According to r²SCAN, CaLa2ThN4 (No. 139) has an electron density of states mass of 0.48 m_e, an effective density of conduction states at 300 K of 8.3e+18 per cm³, a distance to the next conduction band of 1.67 eV, a hole mass of 0.66 m_e, a hole density of states mass of 2.1 m_e and an effective density of valence states at 300 K of 7.8e+19 per cm³.
According to r²SCAN, α-Li5AlO4 has an electron density of states mass of 0.60 m_e, an effective density of conduction states at 300 K of 1.2e+19 per cm³, a distance to the next conduction band of 0.90 eV, a hole mass of 14 m_e, a hole density of states mass of 14 m_e and an effective density of valence states at 300 K of 1.3e+21 per cm³.